Compound	Symmetry	System	Theory	Remark	Substitution energy [eV]
ScPS4	-	Sn substituting for Sc in a sheet, 1 in 6	PET-OMat-S (machine-learned potential)	-	4.2
silver tetracyanoborate	P-43m	Au substituting for B (Au(B)), sublattice concentration 1/4	AM05	doubtful: it includes the strain energy of another functional's geometry	3.4
Ca3Ge4Ru4	I-43m	Zn substituting for Ge (Zn(Ge)), sublattice concentration 1/12	HSE	-	1.8
Ga2SnTi5	Fmmm	Al substituting for Sn (Al(Sn)), sublattice concentration 1/4	HSE	-	0.4
AsHfSbZr	P63mc	Nb substituting for Zr (Nb(Zr)), sublattice concentration 1/8	mBEEF	doubtful: it includes the strain energy of another functional's geometry	1.5
As8Ga3In5	Pmm2	S substituting for As (S(As)) (site 1 of 6), sublattice concentration 1/16	HSE	doubtful: it includes the strain energy of another functional's geometry	0.4
CdMgO4Zn2	I-4	Cu substituting for Cd (Cu(Cd)), sublattice concentration 1/5	HSE	doubtful: it includes the strain energy of another functional's geometry	1.3
Pd9ZnZr2	P4/mmm	Ti substituting for Zr (Ti(Zr)), sublattice concentration 1/4	GGA-PBEsol	-	0.8
B2Nb3	P4/mbm	Mo substituting for Nb (Mo(Nb)) (6-fold site), sublattice concentration 1/18	mBEEF	doubtful: it includes the strain energy of another functional's geometry	0.4
Mo5CrC6	Imm2	S substituting for C (next to 1 Cr and 5 Mo), 1 in 12	r²SCAN	-	0.2
Mo2RhTa3	P4/mmm	W substituting for Mo (W(Mo)), sublattice concentration 1/8	r²SCAN	-	0.2
I6Na2Tc	R-3	Se substituting for I (Se(I)), sublattice concentration 1/24	HSE	doubtful: it includes the strain energy of another functional's geometry	-0.7